Calculations on the ordered Ga₀.₂Al₀.₈Sb(100) surface (space group Imm2, #44) (8.7 Å thick film) with PET-MAD-S 1.6 (machine-learned potential) yield a specific surface energy of 0.6 J/m².
With PET-OMAD-S (machine-learned potential), we obtain for the ordered Zr₀.₅Ti₀.₅O₂(100) surface (space group Pmma, #51) (5.8 Å thick film) a specific surface energy of 0.9 J/m².
With PET-OMAD-S (machine-learned potential), we obtain for the ordered Sc₀.₈In₀.₂N(110) surface (space group I4/mmm, #139) (9.0 Å thick film) a specific surface energy of 1.2 J/m².
With PET-MAD-S 1.6 (machine-learned potential), we obtain for the calcium fluoride(010) surface (space group Pmc2₁, #26) (4.2 Å thick film) a specific surface energy of 0.7 J/m². Measurements on CaF2 (Fm-3m) find a surface energy of 0.45 J/m² (experimental).
With DFT-r2SCAN, we obtain for the (0001) surface of BaPb3 (space group R-3m) (5.7 Å film) (remark: doubtful: it includes the strain energy of another functional's geometry) a specific surface energy of 0.3 J/m².
With rigid-ion Morse (force field), we obtain for the hexagonal delafossite copper scandium oxide(112̄0) surface (6.5 Å thick film) a specific surface energy of 1.1 J/m².
Calculations on the TiVO₄(100) surface (space group I4̄m2, #119) (3.8 Å thick film) with DFT-PBE yield a specific surface energy of 0.4 J/m².
With PET-OMAD-S (machine-learned potential), we obtain for the GaAlS₃(001) surface (space group C2/m, #12) (20.3 Å thick film) a specific surface energy of 0.7 J/m².
Calculations on the diyttrium carbide electride(112̄0) surface (space group R3̄m, #166) (5.3 Å thick film) with DFT (LDA) (remark: doubtful: it includes the strain energy of another functional's geometry) yield a specific surface energy of 1.5 J/m².
Calculations on the (001) surface of rock-salt HfC (space group Fm-3m) (11.5 Å film) with DFT (LDA) (remark: doubtful: it includes the strain energy of another functional's geometry) yield a specific surface energy of 2.1 J/m². Experimentally, HfC (phase not stated) has a mean surface energy of 2.13 J/m² (1723 K, multiphase equilibrium).
With DFT-PBEsol, we obtain for the (100) surface of Sc5InN6 (space group C2/m) (4.8 Å film) a specific surface energy of 3.1 J/m².
With MACE-MPA-0 (machine-learned potential), we obtain for the Zn₃O₂S(100) surface (space group Imm2, #44) (5.2 Å thick film) a specific surface energy of 0.6 J/m².